Crystal	Symmetry	Case	Theory	Result
Hg₅SSeTe₃	No. 8	-	rMS-RPBEl	calculated gap between filled and empty levels 0.000 eV
T′-lanthanum copper oxide	-	substitutional C on the O site (C(O)) (6-fold site), 1 out of 20	r2SCAN meta-GGA	substitution energy 6.83 eV